First-principles data

* CaCu₄Al₈ [No. 139]: r²SCAN plasma energy ħω_p along a 4.6 eV, c-axis plasma frequency 4.6 eV
* Ta₃Ga₂ [No. 127]: r²SCAN a-axis resistivity at 300 K 25 μΩ·cm, c-axis resistivity at 300 K 11 μΩ·cm